Computed values

Within DFT-r2SCAN, Sn4AuCuPd4 in C2/m is found to have an average distance between Au and its 6 nearest neighbours of 2.810 angstrom and an average distance between Cu and its 6 nearest neighbours of 2.707 angstrom.
Within DFT-r2SCAN, Ge4SSe2Te in Cmmm is found to have an average volume per atom of 22.6 Å³ per atom.